[DFT (PBE)] KClO₄ [I4₁/amd]: E_form = -0.61 eV atom⁻¹; vs expt.: KClO4 (Pnma): formation enthalpy -432.75 kJ/mol (298 K)